Computed values

In at the Σ3 (110) twist grain boundary in bcc Mo, one solute atom per 0.84 nm²
functional: r2SCAN meta-GGA
remark: not checked against measurements
surface segregation energy from a substitutional site in bulk Mo, solute left at its as-cleaved site (negative if bound): -2.18 eV